Calculated properties

HSE06 run on Hf1 Mo1 N6 Zr4 (#156) finished: DOS near E_F (about ±0.4 eV) = 0.306 states/eV per atom
PBEsol run on ordered Sc₁.₅Al₀.₅N (#194), O-for-N substitution, 1/16 substitution finished: DOS near E_F (about ±0.4 eV) = 0.379 states/eV per atom
PBEsol run on Rh1 Ru1 Ti2 (#225), neutral H at an interstitial site, supercell size: 32 atoms finished: DOS near E_F (about ±0.4 eV) = 0.866 states/eV per atom
r2SCAN+rVV10 run on Co1 Ti1 (#63) finished: DOS near E_F (about ±0.4 eV) = 0.586 states/eV per atom
PBEsol run on Se3 Te5 V9 (#1) (remark: doubtful: the cells may differ in a second way, such as a distortion that only some of them made, so their differences needn't come from the stated change) finished: DOS near E_F (about ±0.4 eV) = 0.701 states/eV per atom, formation energy referenced to the P1 phases of V₉Se₈ and V₉Te₈ = 26.38 meV/atom
PBEsol run on Au1 Ge3 Sr2 Zn4 (#21) finished: DOS near E_F (about ±0.4 eV) = 0.294 states/eV per atom
r2SCAN run on Te4 Ti5 (#87), Sb-for-Ti substitution (12-fold site), 1/15 substitution finished: DOS near E_F (about ±0.4 eV) = 0.784 states/eV per atom
LDA run on Ir1 Ni2 Ru4 (#156), Pt-for-Ru substitution (site 5 of 8), dopant: Pt, 12.5% finished: DOS near E_F (about ±0.4 eV) = 1.180 states/eV per atom
r2SCAN run on Ag2 Cu1 (#12), Cd-for-Ag substitution (site 3 of 3), 1/24 substitution finished: DOS near E_F (about ±0.4 eV) = 0.272 states/eV per atom
r2SCAN run on Al1 Mo2 W1 (#225), neutral antisite Al on the Mo sublattice, supercell size: 32 atoms finished: DOS near E_F (about ±0.4 eV) = 0.803 states/eV per atom
vdW-DF-cx run on Co1 Cu1 (#156) finished: DOS near E_F (about ±0.4 eV) = 0.757 states/eV per atom, near-E_F spin polarization = -52.06 %, largest atomic spin magnetic moment = 1.623 μB
PBEsol run on La8 Sn5 Te1 (#82), neutral Sn monovacancy (site 2 of 2), supercell size: 28 atoms finished: DOS near E_F (about ±0.4 eV) = 0.956 states/eV per atom
HSE06+D3(BJ) run on Bi2Te3-type diindium tritelluride (#166), Cu-for-In substitution, 1/14 substitution finished: DOS near E_F (about ±0.4 eV) = 0.302 states/eV per atom
HSE06 run on Cu1 Ni4 P3 Y2 (#115), neutral antisite Y on the Cu sublattice, supercell size: 40 atoms finished: DOS near E_F (about ±0.4 eV) = 0.308 states/eV per atom
r2SCAN+SOC run on Au4 Cu1 Mg2 Sn1 (#166) finished: DOS near E_F (about ±0.4 eV) = 0.281 states/eV per atom
SOGGA11 run on Ca2 Ir1 Sr1 (#63), neutral antisite Sr on the Ca sublattice, supercell size: 24 atoms finished: DOS near E_F (about ±0.4 eV) = 0.536 states/eV per atom
PBEsol run on Se4 V5 (#87), Sb-for-vanadium substitution (12-fold site), 1/15 substitution finished: DOS near E_F (about ±0.4 eV) = 0.861 states/eV per atom
HISS run on Sr3Zn2Al7 (C2/m), neutral Sr vacancy (16-fold site), 36-atom cell finished: DOS near E_F (about ±0.4 eV) = 0.302 states/eV per atom
vdW-DF3-opt1 run on Au4 In1 Mg1 Sc2 (#166), neutral In monovacancy, supercell size: 32 atoms finished: DOS near E_F (about ±0.4 eV) = 0.517 states/eV per atom
r2SCAN run on Al5 As3 B1 N3 (#156), Si-for-As substitution (site 3 of 3), 1/12 substitution finished: DOS near E_F (about ±0.4 eV) = 0.094 states/eV per atom
HSE06 run on Mn1 Pd7 (#225), Cu-for-Pd substitution (next to 12 Pd), 1/28 substitution (remark: not the ground state) finished: DOS near E_F (about ±0.4 eV) = 0.475 states/eV per atom, near-E_F spin polarization = -60.42 %, largest atomic spin magnetic moment = 4.543 μB
WC run on Al1 Ir7 (#225), Hg-for-Al substitution, 1/4 substitution finished: DOS near E_F (about ±0.4 eV) = 0.816 states/eV per atom
HSE06 run on V4TiNbGa4 (P4/m) finished: DOS near E_F (about ±0.4 eV) = 0.502 states/eV per atom, formation energy referenced to the P4/mbm phases of V₂NbGa₂ and V₂TiGa₂ = -3.975 meV/atom
HSE06 run on Ge1 Os1 Sc1 (#189), neutral antisite Os on the Ge sublattice (next to 6 Os and 3 Sc), supercell size: 27 atoms finished: DOS near E_F (about ±0.4 eV) = 0.290 states/eV per atom
HSE06 run on Mo3 Nb3 Si2 (#155) finished: DOS near E_F (about ±0.4 eV) = 0.301 states/eV per atom
HSE06 run on Co2 Hf2 Si3 Zr1 (#63), neutral Si monovacancy (next to 3 Co, 4 Hf, 1 Si and 1 Zr), supercell size: 48 atoms finished: DOS near E_F (about ±0.4 eV) = 0.508 states/eV per atom
r2SCAN+rVV10 run on Mg1 Y1 Zn11 (#1), large pair separation finished: DOS near E_F (about ±0.4 eV) = 0.219 states/eV per atom, pair interaction energy (negative = attractive) = -0.031 eV
r2SCAN run on Co8 Si1 (#139), Fe-for-Co substitution (next to 11 Co and 1 Si), 1/24 substitution finished: DOS near E_F (about ±0.4 eV) = 0.760 states/eV per atom, near-E_F spin polarization = -62.01 %, total magnetic moment per cell = 42.7 μB, largest atomic spin magnetic moment = 2.860 μB
HSE06 run on ordered Nb₃Se₀.₇₅S₀.₂₅ (#202) finished: DOS near E_F (about ±0.4 eV) = 0.453 states/eV per atom
PBEsol run on Zr2O (P-31m) finished: DOS near E_F (about ±0.4 eV) = 0.530 states/eV per atom
WC run on LaGa6Al (P4/mmm), Hg substituting for Ga (next to 2 Al and 3 Ga), 1 in 24 finished: DOS near E_F (about ±0.4 eV) = 0.353 states/eV per atom
r2SCAN run on Mo3 S7 Sn1 Te1 (#156) finished: DOS near E_F (about ±0.4 eV) = 0.081 states/eV per atom